First-principles data

Calculations on La2SSe2 (space group P-6m2, hexagonal) with MACE-MPA-0 (machine-learned potential) yield a lowest q = 0 optical phonon frequency ν_opt (minus sign if imaginary) of -65.02 1/cm. Calculations on a 2D slab of BiSbS3 with PBEsol yield a lowest q = 0 optical phonon frequency ν_opt (minus sign if imaginary) of 49.54 1/cm. With PW91, we obtain for a 2D slab of ReTe2 a lowest q = 0 optical phonon frequency ν_opt (minus sign if imaginary) of 119.3 1/cm. Calculations on CdIn2SiO6 (space group P-6m2, hexagonal) with SevenNet-l3i5 (machine-learned potential) yield a lowest q = 0 optical phonon frequency ν_opt (minus sign if imaginary) of -207.7 1/cm. Calculations on LiScS2 (space group R-3m) (-3% biaxial strain in the (0001) plane) with PBE+D3(BJ)-ATM yield a lowest q = 0 optical phonon frequency ν_opt (minus sign if imaginary) of 210.0 1/cm. With PBE, we obtain for InAlAsBi (space group Pmm2, orthorhombic) (lattice fixed to that of InAlAsSb) a lowest q = 0 optical phonon frequency ν_opt (minus sign if imaginary) of 27.70 1/cm. Calculations on delafossite AgInO2 (space group R-3m) with PBE yield a lowest q = 0 optical phonon frequency ν_opt (minus sign if imaginary) of 80.61 1/cm. Calculations on Cu2AgSn (space group Fm-3m, cubic) with PBEsol yield a lowest q = 0 optical phonon frequency ν_opt (minus sign if imaginary) of 120.8 1/cm. Calculations on InGaAl2O6 (space group R3, rhombohedral) with PBE+D3(BJ) yield a lowest q = 0 optical phonon frequency ν_opt (minus sign if imaginary) of 158.5 1/cm. With LDA, we obtain for InLiO (space group P4/mmm, tetragonal) (biaxially strained by +0.8% in the (110) plane) a lowest q = 0 optical phonon frequency ν_opt (minus sign if imaginary) of 85.37 1/cm. With SevenNet-l3i5 (machine-learned potential), we obtain for Ti3AlN (space group Pm-3m, cubic) (+2% uniaxial deformation along [110]) a lowest q = 0 optical phonon frequency ν_opt (minus sign if imaginary) of 156.4 1/cm. With MACE-MPA-0 (machine-learned potential), we obtain for SrSc2PbO6 (space group P4/mmm, tetragonal) a lowest q = 0 optical phonon frequency ν_opt (minus sign if imaginary) of -113.6 1/cm. With r2SCAN, we obtain for a sheet of BiSBr a lowest q = 0 optical phonon frequency ν_opt (minus sign if imaginary) of -37.70 1/cm. With MACE-MPA-0 (machine-learned potential), we obtain for MoIrSe2Te2 (space group P2/m, monoclinic) a lowest q = 0 optical phonon frequency ν_opt (minus sign if imaginary) of 56.20 1/cm. Calculations on a 2D slab of WSeTe (uniaxial strain εxx = +2.25%, x ∥ shortest lattice vector) with CHGNet 0.3.0 (machine-learned potential) yield a lowest q = 0 optical phonon frequency ν_opt (minus sign if imaginary) of 93.34 1/cm. Calculations on In3GaN4 (space group Pm, monoclinic) with PET-MAD-S 1.6 (machine-learned potential) yield a lowest q = 0 optical phonon frequency ν_opt (minus sign if imaginary) of 87.25 1/cm.